Calculated properties

We ran ωB97M-V/C-PCM//B3LYP-D4 with no outer waters and a literature proton hydration energy on the deprotonation of [La(HO2)(H2O)7]²⁺ in water to give [La(HO2)(OH)(H2O)6]⁺ and H⁺ (ligand, in any protonation state: peroxide) (remark: the same calculation in ωB97M-V/SMD missed its lab check) and found that its acid dissociation constant (pKa) at 25 °C is 9.5. We ran r2SCAN-D4/SMD//B3LYP-D4 with 12 explicit outer waters on the deprotonation of [Ni(NH3)3(H2O)3]²⁺ in water to give [Ni(NH3)3(OH)(H2O)2]⁺ and H⁺ (remark: the same calculation in ωB97M-V/SMD missed its lab check; the method's mean absolute error on like measurements is 2.6 log units) and found that its acid dissociation constant (pKa) at 25 °C is 7.2.